First-principles data

We ran r²SCAN on the 11 O atoms (those within 4 Å of the defect) at interstitial H (charge -1; as H on metal; nearest metals Zn at 1.7 Å, In at 1.9 Å, Ga at 3.1 Å, Ga at 3.4 Å and Zn at 3.4 Å) in amorphous InGaZnO4 with a low mass density of 5.53 g cm⁻³ (remark: not checked against measurements; a learned potential made the glass; usually not the lowest form at this charge; without the cell's charged background, about 0.2 eV higher per unit of positive charge) and found that its site-averaged initial-state O 1s CLBE shift relative to the same sites without the defect is -0.17 eV.
We ran HSE06-D3(BJ)//r2SCAN+rVV10 on the reaction Mo(NtBu)2(NMe2)* + H2 → MoH(NtBu)(NHtBu)(NMe2)* on surface product of (t-BuN)2Mo(NMe2)2 + O-H* → O-Mo(N-t-Bu)2(NMe2)* + NHMe2 on a-SiO2 with 4.1 OH sites per square nanometer (1.45 nm² cell) (remark: not checked against measurements; one patch of a glass that a learned potential made; the slab has a lower form) and found that its activation barrier relative to the adsorbed state is 1.47 eV, its transition-state level, with the zero of energy at the separated reactants is 1.38 eV and its E(adsorbed products) − E(separated reactants), with the surface annealed is 0.23 eV.
We ran DD-PBE0 on HSE06 geometries on Ti on Hf's site next to a vacancy of O in monoclinic HfO2 (P21/c) (charge -1, spin 1/2, on the O site with 3 Hf at a mean 2.08 Å, about C1 symmetry, nucleus: Hf with 6 O at 2.03 to 2.28 Å, 3.79 Å from the atom with the most spin) and found that its net spin within the atom's Voronoi cell is -0.083 electrons.